| formula | space group | system | theory | result |
|---|---|---|---|---|
| Hg4SiGe3Te4 | P3m1 | under biaxial strain of -2.25% in the (0001) plane | HSE06 | electronic DOS in a window of about ±0.4 eV centered on the Fermi energy 0.155 states/eV per atom; average in-plane stress (tensile positive) -0.647 GPa |
| CrSe2 | Pa-3 | using the CrS2 cell parameters | r²SCAN | electronic DOS in a window of about ±0.4 eV centered on the Fermi energy 0.232 states/eV per atom; DOS spin polarization near EF -24.65 %; largest on-site spin moment 2.450 Bohr magnetons |
| Hf5NbC6 | P-3m1 | - | optB86b-vdW | electronic DOS in a window of about ±0.4 eV centered on the Fermi energy 0.210 states/eV per atom |
| Y2MnFe3Al4C2 | Fmmm | - | AM05 | electronic DOS in a window of about ±0.4 eV centered on the Fermi energy 0.637 states/eV per atom |
| Ca2Mg2Au4AlGa | C222 | - | AM05 | electronic DOS in a window of about ±0.4 eV centered on the Fermi energy 0.451 states/eV per atom |
| Nb6Mn4AgPd | I4/mmm | - | HSE06 | electronic DOS in a window of about ±0.4 eV centered on the Fermi energy 0.482 states/eV per atom; frequency of the highest optical mode at Γ in the computed cell 311.9 cm^-1; ΔH_mix relative to Nb3Mn2Pd (P4/mmm) and Nb3Mn2Ag (P4/mmm) 7.640 meV atom⁻¹ |
| AlCuAg2 | P4/mmm | - | r²SCAN+SOC | electronic DOS in a window of about ±0.4 eV centered on the Fermi energy 0.278 states/eV per atom |
| Ge3Se4 | Pbam | - | WC | electronic DOS in a window of about ±0.4 eV centered on the Fermi energy 0.248 states/eV per atom |
| Nb8TeS3 | I4mm | - | rVV10 | electronic DOS in a window of about ±0.4 eV centered on the Fermi energy 0.662 states/eV per atom; modulus of rigidity (Hill average) 39.04 GPa; Hill-averaged Young's modulus 99.30 GPa; frequency of the highest optical mode at Γ in the computed cell 299.4 cm^-1; ΔH_mix relative to Nb2Te (P4/nmm) and Nb2S (P4/nmm) 1.050 meV atom⁻¹; Poisson's ratio (Hill) 0.272 |
| CuO | P3_221 | - | HSE06+D3(BJ) | electronic DOS in a window of about ±0.4 eV centered on the Fermi energy 0.400 states/eV per atom; frequency of the highest optical mode at Γ in the computed cell 524.6 cm^-1 |
| Mg3LiSc8 | Cm | - | r²SCAN+D3(BJ) | electronic DOS in a window of about ±0.4 eV centered on the Fermi energy 1.211 states/eV per atom; ΔH_mix relative to Sc2Mg (Cmcm) and Sc2Li (Cmcm) 6.066 meV atom⁻¹ |
| Fe6Ta3ZrHf2 | Cmmm | - | PBEsol+SOC | electronic DOS in a window of about ±0.4 eV centered on the Fermi energy 0.770 states/eV per atom; largest on-site spin moment 0.775 Bohr magnetons; magnitude of the largest atomic orbital magnetic moment 0.027 Bohr magnetons |
| FeCrV2 | C2 | - | HSEsol | electronic DOS in a window of about ±0.4 eV centered on the Fermi energy 0.465 states/eV per atom; frequency of the highest optical mode at Γ in the computed cell 359.7 cm^-1 |
| FeSi | R-3m | - | rSCAN | electronic DOS in a window of about ±0.4 eV centered on the Fermi energy 0.487 states/eV per atom |
| Nb3TaB3C | Cm | - | WC | electronic DOS in a window of about ±0.4 eV centered on the Fermi energy 0.331 states/eV per atom |
| SnAu | I4/mmm | - | SG4 | electronic DOS in a window of about ±0.4 eV centered on the Fermi energy 0.450 states/eV per atom |
| Ba2MgZnGe2 | P-4m2 | - | r²SCAN | electronic DOS in a window of about ±0.4 eV centered on the Fermi energy 0.129 states/eV per atom; frequency of the highest optical mode at Γ in the computed cell 266.9 cm^-1; ΔH_mix relative to BaMgGe (P4/nmm) and BaZnGe (P4/nmm) 7.619 meV atom⁻¹ |
| Ni3AgAu2In6 | R-3 | +1.5% biaxial strain in the (0001) plane | r²SCAN+SOC | electronic DOS in a window of about ±0.4 eV centered on the Fermi energy 0.447 states/eV per atom; E(ε) − E(0) 4.183 meV atom⁻¹; average in-plane stress (tensile positive) 2.220 GPa |
| W2Mo2Si7Ge | I4mm | - | PBEsol | electronic DOS in a window of about ±0.4 eV centered on the Fermi energy 0.139 states/eV per atom |
| Co6FeMnB4 | Amm2 | - | r²SCAN | electronic DOS in a window of about ±0.4 eV centered on the Fermi energy 0.487 states/eV per atom; DOS spin polarization near EF -35.60 %; frequency of the highest optical mode at Γ in the computed cell 583.4 cm^-1; largest on-site spin moment 2.979 Bohr magnetons; ΔH_mix relative to MnCo3B2 (Fmm2) and FeCo3B2 (Fmm2) -5.392 meV atom⁻¹ |
| SrGe2P2 | C2/m | - | r²SCAN+rVV10 | electronic DOS in a window of about ±0.4 eV centered on the Fermi energy 0.077 states/eV per atom |
| PbTi3 | Cmcm | - | PBEsol | electronic DOS in a window of about ±0.4 eV centered on the Fermi energy 1.231 states/eV per atom; modulus of rigidity (Hill average) 33.19 GPa; Hill-averaged Young's modulus 91.02 GPa; frequency of the highest optical mode at Γ in the computed cell 269.7 cm^-1; Poisson's ratio (Hill) 0.371; polycrystalline longitudinal elastic wave velocity vl 4.465 km s⁻¹ |
| Mo3TaS4Se2Te2 | P3m1 | - | LDA | electronic DOS in a window of about ±0.4 eV centered on the Fermi energy 0.363 states/eV per atom |
| CaIrFeGe2 | F222 | - | LDA | electronic DOS in a window of about ±0.4 eV centered on the Fermi energy 0.802 states/eV per atom; DOS spin polarization near EF -46.52 %; largest on-site spin moment 1.224 Bohr magnetons |
| Al4Pd3CuZr4 | P2/m | - | r²SCAN | electronic DOS in a window of about ±0.4 eV centered on the Fermi energy 0.654 states/eV per atom; DOS spin polarization near EF 13.26 %; frequency of the highest optical mode at Γ in the computed cell 430.5 cm^-1; largest on-site spin moment 0.678 Bohr magnetons |
| Sn2Cu3Rh6Si | Immm | - | r²SCAN | electronic DOS in a window of about ±0.4 eV centered on the Fermi energy 0.452 states/eV per atom; frequency of the highest optical mode at Γ in the computed cell 309.7 cm^-1; ΔH_mix relative to Rh2CuSi (Fm-3m) and Rh2CuSn (Fm-3m) 1.646 meV atom⁻¹ |
| PdNiTi4 | P4/mmm | - | HSE06 | electronic DOS in a window of about ±0.4 eV centered on the Fermi energy 0.556 states/eV per atom |
| YLaP2 | P4/mmm | - | MS2 | electronic DOS in a window of about ±0.4 eV centered on the Fermi energy 0.119 states/eV per atom |
| HfSbBi | P4/nmm | - | revTPSS | electronic DOS in a window of about ±0.4 eV centered on the Fermi energy 0.344 states/eV per atom |
| PtPd2MnO6 | Cmmm | - | PBEsol | electronic DOS in a window of about ±0.4 eV centered on the Fermi energy 0.378 states/eV per atom; DOS spin polarization near EF -24.56 %; frequency of the highest optical mode at Γ in the computed cell 724.9 cm^-1; largest on-site spin moment 3.415 Bohr magnetons |
| Ba2NaO3 | Immm | - | r²SCAN | electronic DOS in a window of about ±0.4 eV centered on the Fermi energy 1.377 states/eV per atom |
| AlNbZr | I4/mmm | - | HSE12s | electronic DOS in a window of about ±0.4 eV centered on the Fermi energy 0.695 states/eV per atom |